CdHg4Te5 [Imm2], (010) surface, 11.5 Å film | Stillinger-Weber (force field) | specific surface energy: 0.42 J/m^2